Simulation summary

Ag$_2$PbSnCl$_6$ (R3) was studied in r2SCAN+SOC, where its spin-splitting energy ΔE (VB) equals 0.00 meV, its α (VB spin splitting) equals 0.06 eV Å, its conduction band spin-splitting energy equals 200 meV and its spin-splitting coefficient α$_{CB}$ equals 0.91 eV Å.
lanthanum gallate (LaGaO$_3$) (Pm$\bar{3}$m) was studied in r2SCAN+SOC, where its spin-splitting energy ΔE (VB) equals 0.00 meV, its α (VB spin splitting) equals 0.00 eV Å, its conduction band spin-splitting energy equals 0.00 meV and its spin-splitting coefficient α$_{CB}$ equals 0.00 eV Å.
K$_3$InSe$_3$ (C2/m) was studied in r2SCAN+SOC, where its spin-splitting energy ΔE (VB) equals 0.00 meV, its α (VB spin splitting) equals 0.00 eV Å, its conduction band spin-splitting energy equals 0.00 meV and its spin-splitting coefficient α$_{CB}$ equals 0.00 eV Å.
NaLiRhF$_5$ (C2/c) was studied in r2SCAN+SOC, where its spin-splitting energy ΔE (VB) equals 0.00 meV, its α (VB spin splitting) equals 0.00 eV Å, its conduction band spin-splitting energy equals 0.00 meV and its spin-splitting coefficient α$_{CB}$ equals 0.00 eV Å.
C$_{10}$H$_{10}$O$_4$ (P$\bar{1}$) was studied in r2SCAN+SOC, where its spin-splitting energy ΔE (VB) equals 0.00 meV, its α (VB spin splitting) equals 0.00 eV Å, its conduction band spin-splitting energy equals 0.00 meV and its spin-splitting coefficient α$_{CB}$ equals 0.00 eV Å.
Within r2SCAN+SOC, NaTa$_3$O$_8$ (Ibam) is found to have a spin-splitting energy ΔE (VB) of 0.00 meV, an α (VB spin splitting) of 0.00 eV Å, a conduction band spin-splitting energy of 0.00 meV and a spin-splitting coefficient α$_{CB}$ of 0.00 eV Å.
Within r2SCAN+SOC, C$_{22}$H$_{14}$N$_8$O$_{14}$ (P$\bar{1}$) is found to have a spin-splitting energy ΔE (VB) of 0.00 meV, an α (VB spin splitting) of 0.00 eV Å, a conduction band spin-splitting energy of 0.00 meV and a spin-splitting coefficient α$_{CB}$ of 0.00 eV Å.
AcHSe (P6$_3$/mmc) was studied in r2SCAN+SOC, where its spin-splitting energy ΔE (VB) equals 0.00 meV, its α (VB spin splitting) equals 0.00 eV Å, its conduction band spin-splitting energy equals 0.00 meV and its spin-splitting coefficient α$_{CB}$ equals 0.00 eV Å.
Within r2SCAN+SOC, ZnVAsO$_6$ (P$\bar{3}$1c) is found to have a spin-splitting energy ΔE (VB) of 0.00 meV, an α (VB spin splitting) of 0.00 eV Å, a conduction band spin-splitting energy of 0.00 meV and a spin-splitting coefficient α$_{CB}$ of 0.00 eV Å.
Ge$_3$SeS$_2$ (P2$_1$/m) was studied in r2SCAN+SOC, where its spin-splitting energy ΔE (VB) equals 0.00 meV, its α (VB spin splitting) equals 0.00 eV Å, its conduction band spin-splitting energy equals 0.00 meV and its spin-splitting coefficient α$_{CB}$ equals 0.00 eV Å.
TlY(SO$_4$)$_2$ (C2/m) was studied in r2SCAN+SOC, where its spin-splitting energy ΔE (VB) equals 0.00 meV, its α (VB spin splitting) equals 0.00 eV Å, its conduction band spin-splitting energy equals 0.00 meV and its spin-splitting coefficient α$_{CB}$ equals 0.00 eV Å.
Zn$_2$(HPO$_3$)$_2$·5H$_2$O (P$\bar{1}$) was studied in r2SCAN+SOC, where its spin-splitting energy ΔE (VB) equals 0.00 meV, its α (VB spin splitting) equals 0.00 eV Å, its conduction band spin-splitting energy equals 0.00 meV and its spin-splitting coefficient α$_{CB}$ equals 0.00 eV Å.
CuAsS2 (Pnma) was studied in r2SCAN+SOC, where its spin-splitting energy ΔE (VB) equals 0.00 meV, its α (VB spin splitting) equals 0.00 eV Å, its conduction band spin-splitting energy equals 0.00 meV and its spin-splitting coefficient α$_{CB}$ equals 0.00 eV Å.
Within r2SCAN+SOC, GeAs$_4$Se$_7$ (P$\bar{3}$m1) is found to have a spin-splitting energy ΔE (VB) of 0.00 meV, an α (VB spin splitting) of 0.00 eV Å, a conduction band spin-splitting energy of 0.00 meV and a spin-splitting coefficient α$_{CB}$ of 0.00 eV Å.
Within r2SCAN+SOC, MgScInSe3 (Cmcm) is found to have a spin-splitting energy ΔE (VB) of 0.00 meV, an α (VB spin splitting) of 0.00 eV Å, a conduction band spin-splitting energy of 0.00 meV and a spin-splitting coefficient α$_{CB}$ of 0.00 eV Å.
Within r2SCAN+SOC, Ba$_2$Ga$_2$SiO$_7$ (P2$_1$) is found to have a spin-splitting energy ΔE (VB) of 7 meV and a conduction band spin-splitting energy of 0.00 meV.
RbKNaCl$_3$ (P2$_1$/m) was studied in r2SCAN+SOC, where its spin-splitting energy ΔE (VB) equals 0.00 meV, its α (VB spin splitting) equals 0.00 eV Å, its conduction band spin-splitting energy equals 0.00 meV and its spin-splitting coefficient α$_{CB}$ equals 0.00 eV Å.
Within r2SCAN+SOC, TlSrGaF$_6$ (P312) is found to have a spin-splitting energy ΔE (VB) of 1 meV, a conduction band spin-splitting energy of 7 meV and a spin-splitting coefficient α$_{CB}$ of 0.13 eV Å.
Within r2SCAN+SOC, cubic rubidium cadmium fluoride (Pm$\bar{3}$m) is found to have a spin-splitting energy ΔE (VB) of 0.00 meV, an α (VB spin splitting) of 0.00 eV Å, a conduction band spin-splitting energy of 0.00 meV and a spin-splitting coefficient α$_{CB}$ of 0.00 eV Å.
Cs$_2$As$_2$OF$_{10}$ (P2$_1$/m) was studied in r2SCAN+SOC, where its spin-splitting energy ΔE (VB) equals 0.00 meV, its α (VB spin splitting) equals 0.00 eV Å, its conduction band spin-splitting energy equals 0.00 meV and its spin-splitting coefficient α$_{CB}$ equals 0.00 eV Å.
K2UTeO7 (P21/c) was studied in r2SCAN+SOC, where its spin-splitting energy ΔE (VB) equals 0.00 meV, its α (VB spin splitting) equals 0.00 eV Å, its conduction band spin-splitting energy equals 0.00 meV and its spin-splitting coefficient α$_{CB}$ equals 0.00 eV Å.
Cs$_4$AuI$_2$Cl (P2/m) was studied in r2SCAN+SOC, where its spin-splitting energy ΔE (VB) equals 0.00 meV, its α (VB spin splitting) equals 0.00 eV Å, its conduction band spin-splitting energy equals 0.00 meV and its spin-splitting coefficient α$_{CB}$ equals 0.00 eV Å.
Within r2SCAN+SOC, Hg$_2$PBr (Pmma) is found to have a spin-splitting energy ΔE (VB) of 0.00 meV, an α (VB spin splitting) of 0.00 eV Å, a conduction band spin-splitting energy of 0.00 meV and a spin-splitting coefficient α$_{CB}$ of 0.00 eV Å.
Within r2SCAN+SOC, ThVO$_4$Cl (C2/m) is found to have a spin-splitting energy ΔE (VB) of 0.00 meV, an α (VB spin splitting) of 0.00 eV Å, a conduction band spin-splitting energy of 0.00 meV and a spin-splitting coefficient α$_{CB}$ of 0.00 eV Å.
Rb2CdSnO4 (I-4) was studied in r2SCAN+SOC, where its spin-splitting energy ΔE (VB) equals 0.00 meV and its conduction band spin-splitting energy equals 0.00 meV.
magnesium orthovanadate (Mg$_3$V$_2$O$_8$) (R$\bar{3}$m) was studied in r2SCAN+SOC, where its spin-splitting energy ΔE (VB) equals 0.00 meV, its α (VB spin splitting) equals 0.00 eV Å, its conduction band spin-splitting energy equals 0.00 meV and its spin-splitting coefficient α$_{CB}$ equals 0.00 eV Å.
RbInICl (R3m) was studied in r2SCAN+SOC, where its spin-splitting energy ΔE (VB) equals 180 meV and its conduction band spin-splitting energy equals 0.00 meV.
Within r2SCAN+SOC, Th$_2$CBr$_3$ (C2/m) is found to have a spin-splitting energy ΔE (VB) of 0.00 meV, an α (VB spin splitting) of 0.00 eV Å, a conduction band spin-splitting energy of 0.00 meV and a spin-splitting coefficient α$_{CB}$ of 0.00 eV Å.
Within r2SCAN+SOC, Ti$_2$TeS$_6$ (C2/m) is found to have a spin-splitting energy ΔE (VB) of 0.00 meV, an α (VB spin splitting) of 0.00 eV Å, a conduction band spin-splitting energy of 0.00 meV and a spin-splitting coefficient α$_{CB}$ of 0.00 eV Å.
Ba2Ag5BiS6 (C2/m) was studied in r2SCAN+SOC, where its spin-splitting energy ΔE (VB) equals 0.00 meV, its α (VB spin splitting) equals 0.00 eV Å, its conduction band spin-splitting energy equals 0.00 meV and its spin-splitting coefficient α$_{CB}$ equals 0.00 eV Å.
Within r2SCAN+SOC, Ca2TeF2 (I4/mmm) is found to have a spin-splitting energy ΔE (VB) of 0.00 meV, an α (VB spin splitting) of 0.00 eV Å, a conduction band spin-splitting energy of 0.00 meV and a spin-splitting coefficient α$_{CB}$ of 0.00 eV Å.
Within r2SCAN+SOC, C$_{15}$H$_{11}$NO$_2$S (P$\bar{1}$) is found to have a spin-splitting energy ΔE (VB) of 0.00 meV, an α (VB spin splitting) of 0.00 eV Å, a conduction band spin-splitting energy of 0.00 meV and a spin-splitting coefficient α$_{CB}$ of 0.00 eV Å.